Simulation summary

| formula | symmetry | method | minimum Mn–As interatomic distance [Å] | minimum Ca–As interatomic distance [Å] |
|---|---|---|---|---|
| Ca2Mn12As7 | P-6 | r2SCAN | 2.48 | 3.04 |